{"formula": "Ag2CuPTe4", "sg": "I-4", "case": "interstitial Cu", "xc": "r2SCAN+rVV10, against HSE06's band edges", "EC − ED [eV]": 0.12, "min(ET − EV, EC − ET) for the deepest defect level [eV]": 0.12}
{"formula": "Ti5MnSb2", "sg": "I4/mcm, tetragonal", "xc": "DFT-r2SCAN", "V/N [A^3/atom]": 18}